First-principles data

formula & space group & system & theory & remark & energy relative to the Cm order with 35% unlike pairs [meV/atom] \\
\hline
W4S5Se3 & Cm & Cm order with 25% unlike pairs & DFT-PBE & doubtful: it includes the strain energy of another functional's geometry & -1.464 \\